DFT results

* CuInSSe in Pmm2, uniaxially strained by -1.5% along [100]: DFT (PBEsol) distance from Se to its farthest first-shell neighbor 2.588 Å, avg. transverse strain ε_T 0.516 %
* ZrPtSe₄ in P2/m, under an applied pressure of 1 GPa: r2SCAN+D3(BJ) distance from Se to its farthest first-shell neighbor 2.680 Å, relative volume change -2.817 %
* Pb₂MgSSe₂ in Immm, biaxially strained by +3% in the (010) plane: DFT (PBEsol) distance from Se to its farthest first-shell neighbor 3.247 Å, lattice strain Δd/d_0 of the (010) planes -0.767 %
* W₃ZrSe₈ in Pmm2, uniaxially strained by -1% along [001]: PBE+D3(BJ) distance from Se to its farthest first-shell neighbor 2.669 Å, avg. transverse strain ε_T 0.182 %
* HfPtSe4 in C2/m, +3.6% biaxial strain in the (100) plane: PBE+D3(BJ) distance from Se to its farthest first-shell neighbor 2.694 Å, lattice strain Δd/d_0 of the (100) planes -3.757 %
* W4S5Se3 in Pm, +1% biaxial strain in the (001) plane: PBE+D3(BJ) distance from Se to its farthest first-shell neighbor 2.536 Å, lattice strain Δd/d_0 of the (001) planes -0.342 %
* Sn₂SSe in Amm2, biaxially strained by -1% in the (001) plane: rev-vdW-DF2 distance from Se to its farthest first-shell neighbor 2.939 Å, lattice strain Δd/d_0 of the (001) planes 0.311 %
* Ge₂SSe in Pmn2₁, biaxially strained by +1.2% in the (010) plane: rev-vdW-DF2 distance from Se to its farthest first-shell neighbor 2.595 Å, lattice strain Δd/d_0 of the (010) planes -0.547 %
* AgCuCr₂Se₄ in Cm, biaxially strained by +2% in the (001) plane: DFT-LDA distance from Se to its farthest first-shell neighbor 2.649 Å, lattice strain Δd/d_0 of the (001) planes -2.398 %
* Pb4S2SeTe in Cmmm: DFT (PBEsol) distance from Se to its farthest first-shell neighbor 2.991 Å
* Hf₂ZrSe₄Te₂ in C2/m, biaxially strained by +1.5% in the (100) plane: PBE+D3(BJ) distance from Se to its farthest first-shell neighbor 2.700 Å, lattice strain Δd/d_0 of the (100) planes -0.687 %
* W₃MoSe₈ in Pmm2, biaxially strained by +1.5% in the (010) plane: rev-vdW-DF2 distance from Se to its farthest first-shell neighbor 2.556 Å, lattice strain Δd/d_0 of the (010) planes -0.686 %
* CuGaSSe in Cc, -2.4% biaxial strain in the (100) plane: DFT (PBE) distance from Se to its farthest first-shell neighbor 2.459 Å, lattice strain Δd/d_0 of the (100) planes 1.674 %
* WPtSe₄ in P2/m, under an applied pressure of 0.5 GPa: rVV10 distance from Se to its farthest first-shell neighbor 2.619 Å, relative volume change -1.172 %
* Cd4S2SeTe in Cm, -3% biaxial strain in the (001) plane: r2SCAN meta-GGA distance from Se to its farthest first-shell neighbor 2.682 Å, lattice strain Δd/d_0 of the (001) planes 3.490 %
* Mo4Se3Te5 in Pm, at 8 GPa: r2SCAN+D3(BJ) distance from Se to its farthest first-shell neighbor 2.613 Å, relative volume change -11.60 %